Simulation summary

Crystal & System & Method & Remark & Oxygen 1s core-level binding energy minus its mean value in the film without defects [eV] \\
\hline
low-density amorphous InGaZnO$_4$ (4.75 g/cm³) & O atom (neighbours Ga at 1.86 Å (which has 4 O), Ga at 1.86 Å (3 O), In at 2.11 Å (5 O); 2.97 Å from the defect) at interstitial H (charge -1; as H on metal; nearest metals Ga at 1.5 Å and In at 3.3 Å) & LAK ΔSCF on r²SCAN geometries & not checked against measurements; a learned potential made the glass; usually not the lowest form at this charge; without the cell's charged background, about 0.2 eV higher per unit of positive charge & 0.15 \\